Computed values

According to HSE, triclinic titanium trichloride (TiCl₃) in P-1 has a theoretical band gap E_g of 2.58 eV.
According to r²SCAN+rVV10, orthorhombic Ag₄Cl₇Fr in Immm has a silver 4d occupation number per atom of 9.7, an Ag 4d-band center vs. E_F (occupied states) of -2.85 eV, a chlorine 3p occupation number per atom of 5.5 and a Cl 3p-band center vs. E_F (occupied states) of -2.78 eV.